Computed values

r2SCAN predicts that melt-quenched amorphous W58Fe15Cu10B17 (at.%) (remark: a learned potential made the glass) has a ρ of 15.34 g/cm³, an average coordination number Z of 12.2, an average bond distance of 2.667 Å and an E_form of 0.239 eV per atom. r2SCAN+rVV10 gives glassy (ZrO2)0.451(La2O3)0.22(HfO2)0.329 (remark: a learned potential made the glass) a ρ of 6.825 g/cm³, an E of 114 GPa, an average cation CN of 6.57, an average bond distance of 2.264 Å and an E_form of -3.74 eV per atom. r2SCAN gives melt-quenched amorphous Ca59Zr20Mg16P5 (at.%) (remark: a learned potential made the glass) a ρ of 2.312 g/cm³, an average coordination number Z of 12.1, an average bond distance of 3.611 Å and an E_form of -0.0136 eV per atom. r2SCAN gives melt-quenched amorphous Ni50Au22La18P10 (at.%) (remark: a learned potential made the glass) a ρ of 9.902 g/cm³, an average coordination number Z of 11.0, an average bond distance of 2.806 Å and an E_form of -0.458 eV per atom. r2SCAN+rVV10 predicts that amorphous Hf83Ta12La5 oxide (remark: a learned potential made the glass) has a ρ of 9.195 g/cm³, an E of 136 GPa, an average cation CN of 6.48, an average bond distance of 2.119 Å and an E_form of -3.64 eV per atom. r2SCAN+rVV10 predicts that glassy Sb41Se23S36 (at.%) (remark: a learned potential made the glass) has a ρ of 4.553 g/cm³, an E of 20.1 GPa, an average coordination number Z of 2.52, an average bond distance of 2.558 Å and an E_form of -0.198 eV per atom. r2SCAN+rVV10 predicts that glassy (SiO2)0.726(B2O3)0.21(P2O5)0.064 (remark: a learned potential made the glass) has a ρ of 2.086 g/cm³, an E of 44.8 GPa, an average cation CN of 3.68, an average bond distance of 1.543 Å and an E_form of -2.75 eV per atom. r2SCAN+rVV10 gives glassy Ge17Te23Se40S20 (at.%) (remark: a learned potential made the glass) a ρ of 4.217 g/cm³, an E of 15.2 GPa, an average coordination number Z of 2.38, an average bond distance of 2.414 Å and an E_form of -0.0769 eV per atom. r2SCAN+rVV10 gives amorphous Sb39S34Se27 (remark: a learned potential made the glass) a ρ of 4.633 g/cm³, an E of 22.3 GPa, an average bond distance of 2.563 Å and an E_form of -0.193 eV per atom. r2SCAN+rVV10 predicts that amorphous Si58K30Ge6P6 oxide (remark: a learned potential made the glass) has a ρ of 2.399 g/cm³, an E of 38.1 GPa, an average cation CN of 4.79, an average bond distance of 2.140 Å and an E_form of -2.71 eV per atom. r2SCAN+rVV10 predicts that amorphous Ge34S40Te26 (remark: a learned potential made the glass) has a ρ of 3.946 g/cm³, an E of 19.1 GPa, an average coordination number Z of 2.69, an average bond distance of 2.402 Å and an E_form of -0.149 eV per atom. r2SCAN+rVV10 predicts that glassy (SiO2)0.693(Y2O3)0.196(Al2O3)0.111 (remark: a learned potential made the glass) has a ρ of 3.374 g/cm³, an E of 92.0 GPa, an average cation CN of 4.75, an average bond distance of 1.925 Å and an E_form of -3.27 eV per atom. r2SCAN+rVV10 predicts that amorphous Hf82Lu18 oxynitride with 50% N (remark: a learned potential made the glass) has a ρ of 10.01 g/cm³, an E of 162 GPa, an average cation CN of 5.88, an average bond distance of 2.165 Å and an E_form of -2.71 eV per atom. r2SCAN+rVV10 predicts that glassy HfO2 (remark: a learned potential made the glass) has a ρ of 9.479 g/cm³, an E of 154 GPa, an average cation CN of 6.46, an average bond distance of 2.105 Å and an E_form of -3.72 eV per atom. r2SCAN+rVV10 gives glassy (PbO)0.19(TeO2)0.81 (remark: a learned potential made the glass) a ρ of 6.098 g/cm³, an E of 37.4 GPa, an average cation CN of 4.43, an average bond distance of 2.130 Å and an E_form of -1.14 eV per atom. r2SCAN+rVV10 predicts that glassy Ge35As15Sb5Te45 (at.%) (remark: a learned potential made the glass) has a ρ of 5.373 g/cm³, an E of 26.6 GPa, an average coordination number Z of 2.94, an average bond distance of 2.655 Å and an E_form of 0.0675 eV per atom. r2SCAN+rVV10 gives glassy Si25Te40Se35 (at.%) (remark: a learned potential made the glass) a ρ of 4.162 g/cm³, an E of 13.4 GPa, an average coordination number Z of 2.53, an average bond distance of 2.452 Å and an E_form of -0.172 eV per atom. r2SCAN+rVV10 gives amorphous Hf₁₇.₅Si₈Lu₅.₆Al₃.₈O₆₅.₁ (remark: a learned potential made the glass) a ρ of 7.004 g/cm³, an E of 113 GPa, an average cation CN of 5.50, an average bond distance of 2.019 Å and an E_form of -3.48 eV per atom. r2SCAN+rVV10 predicts that amorphous Si94Na6 oxide (remark: a learned potential made the glass) has a ρ of 2.234 g/cm³, an E of 67.4 GPa, an average cation CN of 4.04, an average bond distance of 1.679 Å and an E_form of -2.94 eV per atom. r2SCAN+rVV10 predicts that amorphous Si63Mg37 oxynitride with 31% N (remark: a learned potential made the glass) has a ρ of 2.803 g/cm³, an E of 130 GPa, an average cation CN of 4.25, an average bond distance of 1.829 Å and an E_form of -2.36 eV per atom. r2SCAN+rVV10 predicts that amorphous Ga59Zn28In13 oxide (remark: a learned potential made the glass) has a ρ of 5.550 g/cm³, an E of 105 GPa, an average cation CN of 4.59, an average bond distance of 1.952 Å and an E_form of -1.87 eV per atom. a learned potential gives amorphous As40Ga10Se45Te5 a ρ of 4.519 g/cm³, an atomic number density ρ0 of 34.51 atoms/nm³ and a MCN of 2.679. r2SCAN predicts that glassy Mo38W12Nb10B40 (at.%) (remark: a learned potential made the glass) has a ρ of 9.785 g/cm³, an average coordination number Z of 11.3, an average bond distance of 2.588 Å and an E_form of -0.107 eV per atom. r2SCAN+rVV10 predicts that amorphous Ti37La36Hf27 oxide (remark: a learned potential made the glass) has a ρ of 6.308 g/cm³, an E of 109 GPa, an average cation CN of 6.39, an average bond distance of 2.218 Å and an E_form of -3.63 eV per atom.